Simulation summary

crystal & system & functional & remark & initial-state gallium 1s core-electron binding energy minus its mean value in the film without defects [eV] & defect-induced initial-state shift in the Ga 1s binding energy of the same atom [eV] \\
\hline
low-density amorphous InGaZnO$_{4}$ (5.53 g/cm³) & Ga atom (bonded to 5 O; 2.44 Å from the defect) at interstitial H (charge +1; as a hydroxyl; nearest metals Zn at 2.4 Å, Zn at 2.4 Å, Zn at 2.4 Å, Ga at 2.4 Å and In at 2.7 Å) & r2SCAN & not checked against measurements; a learned potential made the glass; without the cell's charged background, about 0.2 eV higher per unit of positive charge; with the core hole its sign may differ & 0.03 & 0.38 \\